{"formula": "Ti6Pt7Ge3As4", "sg": "R3, no. 146", "case": "compare: mixture", "xc": "DFT (LDA)", "volume in LDA [Å³ per atom]": 17.65, "formation energy in LDA [eV per atom]": -0.789}